Simulation summary

## regular Zn atom (as a self-trapping site) near the interface of amorphous Al2O3 on amorphous InGaZn4O7, 0.4 Å into the amorphous InGaZn4O7 from interface 2, at a site bonded to 4 O, Fermi level at the VBM of amorphous InGaZn4O7
r2SCAN results
remark: one site in one model; not checked against measurements
energy to form charge state 0 from the neutral as-built site: 0.00 eV